{"compound": "Co₂BO₃F", "space_group": "R3̄c, #167", "method": "HSE06", "remark": "not the ground state", "elastic constant C44 [GPa]": 5.60, "largest spin moment on one atom [μB]": 2.628, "Poisson's ratio (Hill average)": 0.408}
{"compound": "C3H9In", "space_group": "P42/n", "system": "at 1.5 GPa", "method": "rVV10", "lowest optical phonon at the zone centre (negative if imaginary) [cm⁻¹]": -98.66}
{"compound": "MnYGe₂", "space_group": "Cmcm, #63", "method": "PBEsol", "remark": "not the ground state", "magnetic moment [μB per atom]": 0.5}
{"compound": "WV₄Ti", "space_group": "F4̄3m, #216", "method": "PET-OMat-S (machine-learned potential)", "volume [Å³ per atom]": 14}
{"compound": "Pt₄RuTa", "space_group": "F4̄3m, #216", "method": "MS-B86bl", "formation energy [eV per atom]": -0.1}
{"compound": "Sn₃La₄", "space_group": "R3̄, #148", "method": "r2SCAN+SOC", "volume [Å³ per atom]": 34}
{"compound": "Ti2MoSeTe5", "space_group": "Cm", "method": "rVV10", "volume [Å³ per atom]": 27}
{"compound": "Cd₂UO₅", "space_group": "C2/c, #15", "method": "PBEsol", "hole mass (harmonic mean over directions) [m_e]": 2.211}
{"compound": "NaGeP", "space_group": "R3m, #160", "method": "PET-OMat-S (machine-learned potential)", "shear modulus (Hill average) [GPa]": 24.65, "Young's modulus (Hill average) [GPa]": 60.75, "elastic constant C11 [GPa]": 96.21, "elastic constant C12 [GPa]": 17.60, "elastic constant C13 [GPa]": 15.78, "elastic constant C33 [GPa]": 58.85}
{"compound": "B1 tantalum(IV) carbide", "system": "uniaxially strained by +1.6% along [110], zero transverse strain", "method": "r2SCAN", "density of states within about 0.2 eV of the Fermi level [states/eV per atom]": 0.301, "mean Fermi velocity [10⁵ m/s]": 9.976, "energy relative to the unstrained cell [meV/atom]": 5.546, "uniaxial stress, positive in tension [GPa]": 9.870}
{"compound": "zinc monoselenide (ZnSe)", "space_group": "P6₃mc, #186", "system": "lattice parameters set to ZnS values", "method": "GW (G₀W₀@PBE)", "calculated band gap [eV]": 3.0, "measured": "unstrained ZnSe (cubic, F-43m): band gap = 2.8 eV"}
{"compound": "Cd2Zn4S5Te", "space_group": "P3", "system": "-4.5% biaxial strain in the (0001) plane, other dimensions held", "method": "r2SCAN", "calculated band gap [eV]": 2.3}
{"compound": "CdSiO3", "space_group": "R-3c", "method": "PBEsol", "bulk modulus [GPa]": 243}
{"compound": "MnSnF6", "space_group": "P-1", "method": "r2SCAN", "bulk modulus [GPa]": 15}
{"compound": "Ga8Bi4As3Sb", "space_group": "P3m1", "method": "r2SCAN", "reflectance at 589 nm [%]": 43.22, "refractive index at 589 nm": 4.497, "extinction coefficient at 589 nm": 1.208, "refractive index at 193 nm": 1.012, "extinction coefficient at 193 nm": 2.324}
{"compound": "Fe2Cr3O12", "space_group": "P21/c", "system": "on the lattice of Fe2Se3O12", "method": "r2SCAN", "remark": "without LO-TO splitting", "highest zone-center phonon [cm⁻¹]": 1030}